* Hf (space group No. 194), interstitial H diffusion, along the slowest axis, only weakly anisotropic, without tunneling correction: RPBE + harmonic transition-state theory on rescaled r2SCAN geometries and vibrations (remark: the same calculation in r2SCAN missed its lab check on activation energies) log10 of the diffusion coefficient in m²/s at 100 °C -11.9, log10 of the diffusion coefficient in m²/s at 400 °C -9.4, log10 of the diffusion coefficient in m²/s at 800 °C -8.2, activation energy for diffusion from the Arrhenius slope at 400 °C 0.42 eV, log10 D0 (D0 in m²/s, T = 400 °C) -6.2
* gaseous ReOF2, name: difluorooxorhenium: ωB97X-D3(BJ) harmonic frequency ω_1 (of 6 modes, lowest first) 170 cm-1, harmonic frequency ω_2 (of 6 modes, lowest first) 199 cm-1, harmonic frequency ω_3 (of 6 modes, lowest first) 207 cm-1, harmonic frequency ω_4 (of 6 modes, lowest first) 696 cm-1, harmonic frequency ω_5 (of 6 modes, lowest first) 704 cm-1, harmonic frequency ω_6 (of 6 modes, lowest first) 1141 cm-1
* the reaction Al(hfac)I* → AlI* + hfac* on Al-terminated θ-CuAl2(001), hfac: hexafluoroacetylacetonate: harmonic transition-state theory on RPBE//rev-vdW-DF2 (remark: the saddle has no imaginary mode on a rigid slab) log10 k_fwd (s⁻¹) at 200 °C 5.2, log10 k_fwd (s⁻¹) at 300 °C 6.7, log10 k_fwd (s⁻¹) at 400 °C 7.7
* Mo (space group Im-3m), step along [010] on the (100) surface, unreconstructed, one layer high, from the vicinal (901) surface with terraces 14.1 Å wide, mean over the Mo atoms with 9 neighbours within 3.25 Å: PBEsol outward displacement from the bulk position normal to the vicinal surface -0.17 Å, average change from bulk in the lengths of bonds to neighboring atoms -2.3 %, occupied d-band center relative to the Fermi level -1.93 eV
* Be-doped tetragonal (P42/nmc) HfO₂ with Be on 3.12% of cation sites and compensating vacancies on 1.56% of O sites, coherent with the (001) plane of the polar phase at 0% biaxial strain, in its own most stable orientation, one SQS supercell (Hf₃₁BeO₆₃): r2SCAN+rVV10 (remark: the tetragonal cell is distorted, and is tetragonal only on average) Z*(Be), mean 2.03 e, Z*(Hf), mean 5.18 e, Z*(O), mean -2.58 e
* t-Hf₀.₅Zr₀.₅O₂ (110) slab in vacuum (P42/nmc, 6 cation layers), indices based on a 3.6 × 3.6 × 5.2 Å unit cell, layered Hf/Zr ordering, 2 adsorbed HF per face, 26 Å² surface cell: r2SCAN+rVV10 (remark: not checked against measurements; it may have no barrier to the lower form; sensitive to the arrangement of H; only metastable; the k-mesh can miss a band edge) average ionization potential of the two surfaces 7.50 eV, mean electron affinity of the two faces 2.56 eV, computed bandgap (counting any surface states) 4.94 eV
* wurtzite Al0.75Sc0.25N with Ga on 16.7% of the cation sites, (0001) film at +3% biaxial strain, one quasi-random Al28Sc12Ga8N48 cell: r2SCAN+rVV10 (remark: this method missed its lab check) in-plane optical dielectric constant (perpendicular to c) 5.06, high-frequency dielectric constant parallel to the c axis 5.28
* 3C-SiC (F-43m) with Ga on 0.926% of the C sites (4.5×10²⁰ cm⁻³), periodic array of neutral dopants, at the undoped r2SCAN lattice, no spin-orbit coupling: r2SCAN (remark: not checked against measurements) band velocity relative to the undoped band's (corrected for the array's band folding, valence band, at the level that one hole per dopant would reach) 0.97, fraction of spectral weight preserved in the unfolded valence band at the energy that one hole per impurity atom would reach 79 %, share of the band on Ga (valence band, at the level that one hole per dopant would reach) 0.4 %, share of the band on the replaced atom before doping (valence band, at the level that one hole per dopant would reach) 0.7 %
* gaseous Hf(OiPr), name: isopropoxohafnium: B2GP-PLYP-D3(BJ)//ωB97X-D3(BJ) (remark: not checked against measurements) vertical ionization potential 6.10 eV, adiabatic ionization energy (AIE) 5.84 eV
* gas-phase encounter complex of C₆H₅NH₂ and Si(OCH₃)(OSiH₃)₃ leading to CH₃OH and Si(OSiH₃)₃(NHC₆H₅), singlet; second reactant: a molecular model of a methoxy group; surface modeled: silica: ωB97M-V//ωB97X-D3(BJ) (remark: not checked against measurements) enthalpy change from the free reactants at 298 K -31.4 kJ/mol
* hydroxylated α-cristobalite SiO₂(101) (single silanols, 4.9 OH/nm²), loss peak (mostly the O-H stretch of weakly hydrogen-bonded OH bonded to Si; the lower in wavenumber of 2 such) in the infrared difference spectrum (after less before, reacting groups only, field normal to the surface, 20 cm-1 line width) of the step O-MoCl4* + H2O → O-MoCl3(OH)* + HCl (earlier: MoCl5 binds at O-H and loses Cl as HCl), in-plane cell area of 1.6 nm²: r2SCAN+rVV10 (remark: such values missed their lab check in r2SCAN+rVV10; the product may have lower forms) harmonic frequency 3633 cm-1
* ferroelectric orthorhombic HfO₂, Bi on the Hf site (Bi_Hf): DD-RSH-CAM (remark: spin-orbit coupling matters here, and is left out; this method missed its lab check) transition level (+/-) above Ev 2.74 eV, transition level (+/-) below Ec 4.36 eV